NbTi$_2$CrN$_4$ [I-4m2]; HSE06; maximum atom-resolved spin moment 2.920 μB
Sc$_2$PAs [P6$_3$/mmc]; PET-OMat-S (machine-learned potential); shear modulus (VRH average) 55.61 GPa; polycrystalline Young's modulus (Hill) 138.2 GPa; elastic stiffness c11 145.6 GPa; elastic stiffness c12 52.67 GPa; elastic stiffness c13 59.53 GPa; elastic stiffness c33 173.1 GPa
Cd$_2$AgPt$_3$ [P4/mmm]; GAM; electronic DOS in a window of about ±0.2 eV centered on the Fermi energy 0.341 states/eV per atom
palladium silicide (Pd$_2$Si) [P-62m], (11-20) biaxial strain, ε$_∥$ = -3%, ε$_⊥$ = 0; HSE06; electronic DOS in a window of about ±0.2 eV centered on the Fermi energy 0.153 states/eV per atom; total energy per atom referenced to zero strain 35.92 meV/atom; direction-averaged in-plane stress σ$_{ip}$ (positive for tension) -14.92 GPa